DFT results

Crystal	Space group	Case	Functional	Remark	Result
monoclinic MgSiO₃	C2/m	ε_biax = -1.5% in the (100) plane	MACE-MPA-0 (machine-learned potential)	-	energy relative to the unstrained structure 4.558 meV per atom; average in-plane stress (tensile positive) -4.621 GPa
MnBiSbTe₄	-	two-dimensional structure, in-plane εxx = εyy = +2.4%	PET-OMat-S (machine-learned potential)	-	energy relative to the unstrained structure 7.826 meV per atom; avg. in-plane σ2D (tension > 0) 2.152 N/m
trigonal Ga₂AlN₃	P3m1	+1.6% biaxial strain in (10-10), no Poisson relaxation	PET-MAD-S 1.6 (machine-learned potential)	-	energy relative to the unstrained structure 8.059 meV per atom; average in-plane stress (tensile positive) 7.023 GPa
monoclinic Sn₂S₃Se	Cm	ε_biax = -0.75% in the (100) plane	MACE-MPA-0+D3(BJ) (machine-learned potential)	-	energy relative to the unstrained structure 1.366 meV per atom; average in-plane stress (tensile positive) -1.294 GPa
orthorhombic IrPtCu₉Al	Imm2	ε_biax = -4.5% in the (001) plane	MACE-MPA-0 (machine-learned potential)	-	energy relative to the unstrained structure 23.91 meV per atom; average in-plane stress (tensile positive) -7.949 GPa
orthorhombic NiAuSn₈	C222	ε_biax = +1% in the (001) plane	DFT (LDA)	doubtful	energy relative to the unstrained structure 2.176 meV per atom
diopside (CaMgSi₂O₆)	-	uniaxial strain ∥ [010]: -0.75%	PET-OMat-S (machine-learned potential)	-	energy relative to the unstrained structure 0.274 meV per atom; stress along the uniaxial loading direction (positive for tension) -1.006 GPa
monoclinic Mg₂Zn₂STe₃	Pm	ε_biax = +0.8% in the (001) plane	PET-OMAD-S (machine-learned potential)	-	energy relative to the unstrained structure 0.896 meV per atom; average in-plane stress (tensile positive) 0.622 GPa
hexagonal CsLuS₂	P6₃/mmc	ε_biax = +3% in the (0001) plane	PET-OMAD-S+D3(BJ) (machine-learned potential)	-	energy relative to the unstrained structure 10.55 meV per atom; average in-plane stress (tensile positive) 2.063 GPa
cubic VZr	Pm-3m	uniaxial strain ∥ [001]: -1.2%	MACE-MPA-0 (machine-learned potential)	-	energy relative to the unstrained structure 0.735 meV per atom; stress along the uniaxial loading direction (positive for tension) -1.054 GPa
orthorhombic V₃GeTe₅Se	Fmm2	+3% [010]/[001] shear strain	PET-MAD-S 1.6 (machine-learned potential)	-	energy relative to the unstrained structure 3.270 meV per atom; shear component of the stress tensor 1.655 GPa
orthorhombic Mg₃ZnO₄	Cmmm	ε = +1.5% along [100], all other strain components zero	rigid-ion Morse (force field)	-	energy relative to the unstrained structure 2.001 meV per atom; stress along the uniaxial loading direction (positive for tension) 4.465 GPa
4H-SiC	P6₃mc	ε_biax = -1.2% in the (0001) plane	PET-OMAD-S (machine-learned potential)	-	energy relative to the unstrained structure 5.447 meV per atom; average in-plane stress (tensile positive) -7.183 GPa
CsCl-type PdMn	-	ε_biax = -1.5% in the (110) plane	SevenNet-0 (machine-learned potential)	-	energy relative to the unstrained structure 4.830 meV per atom; average in-plane stress (tensile positive) -3.462 GPa
rhombohedral Fe₃PtNi₄	R-3m	ε_biax = +2.25% in the (0001) plane	EAM (force field)	-	energy relative to the unstrained structure 11.23 meV per atom; average in-plane stress (tensile positive) 6.629 GPa
Sn3SiGe4	P3m1	-1.5% biaxial strain in the (11-20) plane	PBE+SOC	doubtful	energy relative to the unstrained structure 2.348 meV per atom
tetragonal Sn₃SeTe₂	I4/mmm	+3.6% [001]/[100] shear strain	DFT-PBEsol	-	energy relative to the unstrained structure 1.878 meV per atom; shear component of the stress tensor 0.514 GPa
cubic perovskite CsPbF₃	-	ε_biax = +0.75% in the (001) plane	DFT (LDA)	-	energy relative to the unstrained structure 1.025 meV per atom; average in-plane stress (tensile positive) 0.987 GPa
orthorhombic WMo₂Si₆	C222	ε_biax = -1.5% in the (010) plane	DFT-PBEsol	-	energy relative to the unstrained structure 10.28 meV per atom; average in-plane stress (tensile positive) -8.346 GPa
tetragonal Ta₂Se₈I	I422	ε_biax = -0.8% in the (001) plane	DFT-PBE	-	energy relative to the unstrained structure 0.780 meV per atom; average in-plane stress (tensile positive) -0.318 GPa
monoclinic Cu₂InAlO₄	P2/m	uniaxial strain ∥ [010]: +0.75%	DFT-PBEsol	-	energy relative to the unstrained structure 0.287 meV per atom; stress along the uniaxial loading direction (positive for tension) 1.270 GPa
HfWO5	Pmn21	-1% biaxial strain in the (010) plane	DFT-PBE	-	energy relative to the unstrained structure 3.916 meV per atom; average in-plane stress (tensile positive) -4.112 GPa
tetragonal Ta₄WC₅	I4/m	uniaxial strain ∥ [001]: +3%	DFT-PBE	doubtful	energy relative to the unstrained structure 15.31 meV per atom
hexagonal ZnS	P6₃mc	+3% biaxial strain in (0001), no Poisson relaxation	SevenNet-l3i5 (machine-learned potential)	-	energy relative to the unstrained structure 17.69 meV per atom; average in-plane stress (tensile positive) 4.367 GPa
monoclinic TiSi₂O₆	C2	ε_biax = -1% in the (001) plane	rigid-ion Morse (force field)	-	energy relative to the unstrained structure 0.612 meV per atom; average in-plane stress (tensile positive) -0.704 GPa
rutile TiO2	P42/mnm	+1.5% uniaxial strain along [001], other dimensions held	DFT-HSE06	doubtful: it includes the strain energy of another functional's geometry	energy relative to the unstrained structure 3.519 meV per atom
monoclinic Cs₂Pb₂Cl₃Br₃	Cm	ε_biax = +0.8% in the (100) plane	PET-OMAD-S+D3(BJ) (machine-learned potential)	-	energy relative to the unstrained structure 0.397 meV per atom; average in-plane stress (tensile positive) 0.222 GPa
monoclinic CaMgCd₂Cl₈	P2/m	+3.38% [010]/[100] shear strain	optB88-vdW	-	energy relative to the unstrained structure 1.488 meV per atom; shear component of the stress tensor 0.570 GPa
modderite (CoAs)	-	ε_biax = -3% in the (001) plane	DFT-PBE	doubtful	energy relative to the unstrained structure 21.93 meV per atom
monoclinic VW₂CN₂	Cm	ε_biax = +1.5% in the (010) plane	PET-MAD-S 1.6 (machine-learned potential)	-	energy relative to the unstrained structure 8.690 meV per atom; average in-plane stress (tensile positive) 9.479 GPa
Ga3Al3As5Sb	P3m1	-3% biaxial strain in the (10-10) plane	DFT-PBE	-	energy relative to the unstrained structure 18.53 meV per atom; average in-plane stress (tensile positive) -4.104 GPa
CePdGa6	P4/mmm	-3% biaxial strain in the (100) plane	SevenNet-0 (machine-learned potential)	-	energy relative to the unstrained structure 9.219 meV per atom; average in-plane stress (tensile positive) -2.818 GPa